First-principles data

According to r2SCAN, Re1 S3 Se1 Sn1 (P3m1) has a DOS within ~0.2 eV of EF of 0.414 states/eV per atom.
According to r2SCAN+rVV10, Mg3 P4 Sb2 (P-43m) has a DOS within ~0.2 eV of EF of 0.209 states/eV per atom.